Computed values

We ran LDA on a neutral indium vacancy defect (Vac_In) in tetragonal Y5Ag2In (I4/mcm) (periodic cell with 32 atoms) and found that its near-Fermi-level density of states (DOS, window half-width ≈ 0.4 eV) is 1.270 states/eV per atom. We ran HSE06 on substitutional lead on the vanadium site (Pb_V) (7-fold site) in tetragonal V5Se4 (I4/m) (1 out of 15) and found that its near-Fermi-level density of states (DOS, window half-width ≈ 0.4 eV) is 0.382 states/eV per atom. We ran PBEsol on cubic Hf2RuRh (Fm-3m) and found that its near-Fermi-level density of states (DOS, window half-width ≈ 0.4 eV) is 0.730 states/eV per atom. When orthorhombic Ti2As (Pnma) is calculated with TM, the near-Fermi-level density of states (DOS, window half-width ≈ 0.4 eV) is 0.827 states/eV per atom. We ran HSE06 on monoclinic ScCu9Al2 (C2/m) and found that its near-Fermi-level density of states (DOS, window half-width ≈ 0.4 eV) is 0.377 states/eV per atom. When a neutral nickel vacancy defect (Vac_Ni) (5-fold site) in hexagonal Ni5Si3 (P6_3/mcm) (periodic cell with 32 atoms) is calculated with HISS (remark: doubtful: the average over energy may be far from the value at the Fermi level itself, and can even change the other way), the near-Fermi-level density of states (DOS, window half-width ≈ 0.4 eV) is 0.234 states/eV per atom. We ran LDA on tetragonal Y4ScS5 (I4/mmm) and found that its near-Fermi-level density of states (DOS, window half-width ≈ 0.4 eV) is 0.484 states/eV per atom. We ran HSE06 on neutral interstitial barium (Ba_i) in tetragonal Ba2SrCa (P4mm) (periodic cell with 32 atoms) and found that its near-Fermi-level density of states (DOS, window half-width ≈ 0.4 eV) is 1.098 states/eV per atom.